With rVV10, we obtain for a neutral Mo vacancy in α-MoCl3 (C2/m) (32-atom cell) a net spin magnetic moment per cell of 0.000 μB and a maximum spin magnetic moment on a single atom of 1.354 μB.
With DFT-PBEsol, we obtain for a neutral H interstitial in α-cristobalite SiO2 (P41212) (24-atom cell) a net spin magnetic moment per cell of 1 μB and a maximum spin magnetic moment on a single atom of 0.365 μB.
Calculations on a germanium dopant on a phosphorus site (next to 1 Ga and 3 In) in rhombohedral GaInP₂ (R3m, #160) (dopant: Ge, 6.25%) with DFT-PBEsol (remark: doubtful: the moment doesn't fit the electron count, so bands are partly filled on this k-mesh) yield a net spin magnetic moment per cell of 0.556 μB and a maximum spin magnetic moment on a single atom of 0.075 μB.
With DFT-PBEsol, we obtain for a germanium dopant on a nitrogen site in zinc-blende aluminum nitride (1 of 16 replaced) a net spin magnetic moment per cell of 0.999 μB and a maximum spin magnetic moment on a single atom of 0.283 μB.
Calculations on a neutral germanium-site vacancy (site 6 of 7) in trigonal SnGe₇ (P3m1, #156) (simulation box of 32 atoms) with DFT-PBEsol (remark: doubtful) yield a net spin magnetic moment per cell of 0.486 μB and a maximum spin magnetic moment on a single atom of 0.019 μB.
With DFT-HSE06, we obtain for a tin dopant on an indium site in rhombohedral AlInS₃ (R32, #155) (1 of 6 replaced) (remark: doubtful) a net spin magnetic moment per cell of 0.500 μB and a maximum spin magnetic moment on a single atom of 0.129 μB.
Calculations on a neutral Zn vacancy (site 4 of 6) in Zn6S5Se (P3m1) (36-atom cell) with PBE+D3(BJ) (remark: doubtful: the moment doesn't fit the electron count, so bands are partly filled on this k-mesh) yield a net spin magnetic moment per cell of 1.284 μB and a maximum spin magnetic moment on a single atom of 0.235 μB.
Calculations on a niobium dopant on a titanium site in monoclinic ZrTiO₄ (zirconium titanate) (C2/m, #12) (1 of 6 replaced) with DFT (LDA) (remark: doubtful: the moment doesn't fit the electron count, so bands are partly filled on this k-mesh) yield a net spin magnetic moment per cell of 0.751 μB and a maximum spin magnetic moment on a single atom of 0.220 μB.
Calculations on a boron dopant on a germanium site in monoclinic SnGeSiN₄ (P2₁/m, #11) (dopant: B, 25%) with DFT-PBE yield a net spin magnetic moment per cell of 0.999 μB and a maximum spin magnetic moment on a single atom of 0.210 μB.
With DFT (LDA), we obtain for a neutral aluminum-site vacancy in B3 aluminum arsenide (simulation box of 32 atoms) (remark: doubtful: the moment doesn't fit the electron count, so bands are partly filled on this k-mesh) a net spin magnetic moment per cell of 1.661 μB and a maximum spin magnetic moment on a single atom of 0.114 μB.
Calculations on Sn substituting for Al (site 2 of 3) in GaAl3O6 (R3) (8.33% Sn) with SCAN yield a net spin magnetic moment per cell of 1 μB and a maximum spin magnetic moment on a single atom of 0.361 μB.
Calculations on a neutral phosphorus-site vacancy (next to 3 Al and 1 Ga) in trigonal AlGa₂P₃ (P3m1, #156) (simulation box of 24 atoms) with PBEsol+D3 (remark: doubtful: the moment doesn't fit the electron count, so bands are partly filled on this k-mesh) yield a net spin magnetic moment per cell of 0.776 μB and a maximum spin magnetic moment on a single atom of 0.043 μB.